Calculated properties

Crystal	Symmetry	Case	Method	Result
In₃Ga₂Sb₅ (indium gallium antimonide)	I-4m2, No. 119	under +1.5% shear between [110] and [001]	r²SCAN	energy relative to the unstrained cell 0.733 meV/atom; shear stress 0.487 GPa
SnSi4	I-4m2	-2% biaxial strain in the (001) plane	r²SCAN	energy relative to the unstrained cell 8.918 meV/atom; mean in-plane stress, positive in tension -3.231 GPa
Y₂RuZnC (yttrium ruthenium zinc carbide)	P4/mmm, No. 123	(100) biaxial strain, ε∥ = +2%, ε⊥ = 0	PET-OMat-S (machine-learned potential)	energy relative to the unstrained cell 14.67 meV/atom; mean in-plane stress, positive in tension 5.854 GPa
Ca3 Ge1 O1	Imma, No. 74	+2% strain applied along the [100] axis	PET-OMat-S+D3(BJ) (machine-learned potential)	energy relative to the unstrained cell 3.013 meV/atom; uniaxial stress, positive in tension 2.327 GPa
W-Pt compound W₃Pt	Pm-3n, No. 223	biaxially strained by -1% in the (001) plane	PET-OMAD-S (machine-learned potential)	energy relative to the unstrained cell 6.294 meV/atom; mean in-plane stress, positive in tension -6.626 GPa
Ca2Rh3Zn	R-3m	+2% uniaxial strain along [0001], other dimensions held	PET-MAD-S 1.6 (machine-learned potential)	energy relative to the unstrained cell 4.209 meV/atom; uniaxial stress, positive in tension 3.775 GPa
GaAlSe₂ (gallium aluminum selenide)	I4/mcm, No. 140	(001) biaxial strain, ε∥ = +1.5%, ε⊥ = 0	PET-MAD-S 1.6 (machine-learned potential)	energy relative to the unstrained cell 2.130 meV/atom; mean in-plane stress, positive in tension 0.913 GPa
CuAg7	Fm-3m	-1% biaxial strain in the (100) plane	EAM (force field)	energy relative to the unstrained cell 1.617 meV/atom; mean in-plane stress, positive in tension -1.578 GPa
VCoGe (vanadium cobalt germanide)	Pnma, No. 62	biaxially strained by -1.6% in the (001) plane	MACE-MPA-0 (machine-learned potential)	energy relative to the unstrained cell 5.036 meV/atom; mean in-plane stress, positive in tension -3.913 GPa
monoclinic ZrO₂	P2₁/c, No. 14	-4.5% strain applied along the [001] axis	rigid-ion Morse (force field)	energy relative to the unstrained cell 16.58 meV/atom; uniaxial stress, positive in tension -10.55 GPa
In₄Ga₃AlAs₈ (indium gallium aluminum arsenide)	P-4m2, No. 115	+3% strain applied along the [110] axis	r²SCAN	energy relative to the unstrained cell 4.812 meV/atom; uniaxial stress, positive in tension 2.077 GPa
tetragonal CaTiO₃	-	under +2.25% shear between [100] and [001]	r²SCAN	energy relative to the unstrained cell 2.131 meV/atom; shear stress 2.657 GPa